compound, system, theory, remark, result
alpha-quartz SiO₂, "N interstitial, total spin moment of 1 μB in the -2 charge state and 0 μB in the -3 charge state, with a metastable structure in the -3 charge state", HISS, one charge is never the lowest (negative U); an unsure charge correction, mass-weighted displacement ΔQ between the charge states (-2/-3) 9.95 amu^½ Å; largest displacement of an atom between the charge states (-2/-3) 0.68 Å
non-crystalline InGaZnO₄ formed by cooling at 270 kelvin per picosecond, "Ga atom (bonded to 4 O; 3.51 Å from the defect) at interstitial H (charge -1; as H on metal; nearest metals Zn at 1.7 Å, In at 1.8 Å, Ga at 3.0 Å, Zn at 3.0 Å and Ga at 3.5 Å)", LAK on r²SCAN geometries, such values missed their lab check; a learned potential made the glass; usually not the lowest form at this charge, quadrupole coupling C_Q of ⁷¹Ga -22.2 MHz